First-principles data

At the r2SCAN ΔSCF on r2SCAN+rVV10 geometries level, a Co atom (in C12H10Co2O6; bonded to 6 C and Co) of reacted dicobalt hexacarbonyl tert-butylacetylene (rearranged) on clean monoclinic ZrO2(-111) slab (coverage 0.75 × 10¹⁴ cm⁻²) (remark: not checked against measurements; other products may be lower; less sure for a transition metal in a compound) shows a core-level Co 2p3/2 binding-energy shift (relative to Co bonded to 5 C and Co in gaseous CCTBA) of -0.43 eV, an initial-state part of the Co 2p3/2 shift (relative to Co bonded to 5 C and Co in gaseous CCTBA) of 0.66 eV and a final-state (screening) part of the Co 2p3/2 shift (relative to Co bonded to 5 C and Co in gaseous CCTBA) of -1.09 eV.
At the r2SCAN ΔSCF on r2SCAN+rVV10 geometries level, a Co atom (bonded to 4 C, and to Ir of the surface) of intact adsorbed dicobalt hexacarbonyl tert-butylacetylene on clean Ir(111) (coverage 0.63 × 10¹⁴ cm⁻²) (remark: not checked against measurements; partly dissociated, with a bond stretched by over 18%; at best metastable, as a reacted form is lower; less sure for a transition metal in a compound) shows a core-level Co 2p3/2 binding-energy shift (relative to Co bonded to 5 C and Co in gaseous CCTBA, after adding the adsorbate-free surface's work function) of -2.59 eV, an initial-state part of the Co 2p3/2 shift (relative to Co bonded to 5 C and Co in gaseous CCTBA, after adding the adsorbate-free surface's work function) of -0.33 eV and a final-state (screening) part of the Co 2p3/2 shift (relative to Co bonded to 5 C and Co in gaseous CCTBA, after adding the adsorbate-free surface's work function) of -2.26 eV.
At the RPBE ΔSCF on r2SCAN+rVV10 geometries level, a surface Co atom (bonded to 9 Co, and to Cl and Si of the adsorbate; 0.1 Å above the adsorbate-free surface's top heavy atom; one of 2 alike) beside the adsorbed product of the step SiCl4 → SiCl3* + Cl* on clean Co(0001) (coverage 1.19 × 10¹⁴ cm⁻²) (remark: its lab check passed, but had no case like this; the product may have lower forms; about the mean of a spin-split line) shows a core-level Co 2p3/2 binding-energy shift (relative to the substrate's own line) of -0.18 eV.
According to PBEsol ΔSCF on r2SCAN+rVV10 geometries, a Co atom (in C12H10Co2O6; bonded to 5 C, and to Al of the surface) of reacted dicobalt hexacarbonyl tert-butylacetylene (rearranged) on bare AlN(10-10) surface (coverage 0.59 × 10¹⁴ cm⁻²) (remark: not checked against measurements; other products may be lower; less sure, as electrons probably drifted into a level that the hole pulls down; less sure for a transition metal in a compound) has a core-level Co 2p3/2 binding-energy shift (relative to Co bonded to 5 C and Co in gaseous CCTBA) of -1.12 eV.
According to PBEsol ΔSCF on r2SCAN+rVV10 geometries, a surface Co atom (bonded to 7 Si, and to Br and Ti of the adsorbate; 0.3 Å below the adsorbate-free surface's top heavy atom) beside reacted TiBr4 (split into Br3Ti (on Co and Si) and Br (on Co and Si)) on clean Si-Co-Si trilayer-terminated CoSi2(111) (coverage 0.91 × 10¹⁴ cm⁻²) (remark: its lab check passed, but had no case like this; other products may be lower) has a core-level Co 2p3/2 binding-energy shift (relative to the substrate's own line) of -0.10 eV.